Simulation summary

| formula | case | method | remark | result |
|---|---|---|---|---|
| Hf(NMe2)4 adsorbed on 4H-SiC(0001), with one H on each top Si atom | molecular adsorption, coverage 1.02 nm⁻² | HSE06-D3//r2SCAN+rVV10 | not checked against measurements | adsorption energy (negative if bound) -0.80 eV |
| MoCl$_{5}$ over W(110) half covered by a (2×1) O adlayer in threefold hollows | molecular adsorption, coverage 0.88 nm⁻² | r2SCAN+rVV10 | not checked against measurements; at best metastable, as a reacted form is lower in r2SCAN+rVV10 | adsorption energy (negative if bound) -2.44 eV |
| HNMe2 adsorbed on amorphous Si3N4 with 4.3 NH2 and 4.3 NH per nm² | molecular adsorption, coverage 0.86 nm⁻² | ωB97M-V//r2SCAN+rVV10 | not checked against measurements; one small patch, and a learned potential made the glass; the surface is metastable, as it has a lower form | adsorption energy (negative if bound) -0.80 eV |
| Ru(dmbd)(CO)3 adsorbed on Ru(0001) | dmbd: 2,3-dimethylbutadiene | optB88-vdW//rev-vdW-DF2 | the same calculation in rev-vdW-DF2 missed its lab check; a ligand is bound by another atom than usual; some starts fell apart, so it may be short-lived | adsorption energy (negative if bound) -3.63 eV; formation energy (against Ru(s), CH4(g), H2O(g) and H2(g)) 7.23 eV |
| OH adsorbed on Si(111), with one Cl on each top Si atom | coverage 0.87 per nm², intact | rev-vdW-DF2//r2SCAN+rVV10 | not checked against measurements | adsorption energy (negative if bound) -2.03 eV |
| Pt(MeCp)Me3 adsorbed on bare α-Al2O3(0001) | coverage 0.73 per nm², intact | HSE06-D3//r2SCAN+rVV10 | not checked against measurements | adsorption energy (negative if bound) -1.46 eV |
| SiCl$_{4}$* on the Ni-terminated δ-Ni$_{2}$Si(100) surface (axes b < a < c) | - | RPBE//rev-vdW-DF2 | the same calculation in rev-vdW-DF2 missed its lab check | adsorption energy (negative if bound) 0.09 eV; formation energy (against HCl(g), SiH4(g) and H2(g)) -2.66 eV |
| aniline adsorbed on bare monoclinic ZrO2(-111) | molecular adsorption, coverage 0.75 nm⁻² | rev-vdW-DF2//r2SCAN+rVV10 | - | adsorption energy (negative if bound) -1.46 eV |
| BH3 adsorbed on a free monolayer of MoS2 | coverage 0.72 per nm², intact | rev-vdW-DF2//r2SCAN+rVV10 | not checked against measurements; counts from the monomer, though the vapour can be largely dimers | adsorption energy (negative if bound) -0.78 eV |
| CH$_{2}$NH/C54-TiSi$_{2}$(111) (Si-terminated) | - | rev-vdW-DF2 | this method missed its lab check | adsorption energy (negative if bound) -1.77 eV; formation energy (against CH4(g), NH3(g) and H2(g)) 0.63 eV |
| MeOH adsorbed on α-cristobalite SiO2(101) with 4.9 single silanols per nm² | molecular adsorption, coverage 0.61 nm⁻² | RPBE-D3//r2SCAN+rVV10 | the same calculation in r2SCAN+rVV10 missed its lab check | adsorption energy (negative if bound) -0.67 eV |
| AsH$_{3}$ on unpassivated RuAl(110) | molecular adsorption, coverage 1.00 nm⁻² | r2SCAN+rVV10 | this method missed its lab check; at best metastable, as a reacted form is lower in r2SCAN+rVV10 | adsorption energy (negative if bound) -1.50 eV |